At the r2SCAN + SOC level, Fr3Li2F5 (Fmm2) shows an E_g (r2SCAN+SOC) of 5.56 eV.